- In2Sn4Bi in Cmmm: DFT (r2SCAN) DOS at E_F 0.53 per eV per atom
- Mg₂PdAg₅ in Pbam, #55: DFT (r2SCAN) real dielectric function ε_1(633 nm) -15, ε_2 at 633 nm 4.5